Calculated properties

Ca6N2BiSb [Fm-3m, No. 225] by LDA (VWN) (remark: doubtful: it includes the strain energy of another functional's geometry) -> energy of mixing from Ca3NBi and Ca3NSb in the Pm-3m structure 0.715 meV/atom